H atom transfer from adsorbed CH3CH2CH2 to the Si-terminated Mo5Si3(110) surface, leaving CH3CHCH2* / harmonic transition-state theory on RPBE//rev-vdW-DF2 / base-10 logarithm of the forward reaction rate constant in s⁻¹ at 200 °C 1.0 / base-10 logarithm of the forward reaction rate constant in s⁻¹ at 300 °C 3.1 / base-10 logarithm of the forward reaction rate constant in s⁻¹ at 400 °C 4.5 / common logarithm of the rate constant of the back reaction in s⁻¹ per site, at 300 °C and unit coverages -0.8
loss of one H atom from adsorbed CH3OH to the Mo(321) surface, leaving CH3O* and H*, at a CH2CHCH2 precoverage of 2.7 per nm², periodic surface cell of 1.11 square nanometres / harmonic transition-state theory on r2SCAN+rVV10//rev-vdW-DF2 (remark: the same calculation in rev-vdW-DF2 missed its lab check on clean surfaces' barriers) / base-10 logarithm of the forward reaction rate constant in s⁻¹ at 200 °C 12.0 / base-10 logarithm of the forward reaction rate constant in s⁻¹ at 300 °C 12.2 / base-10 logarithm of the forward reaction rate constant in s⁻¹ at 400 °C 12.4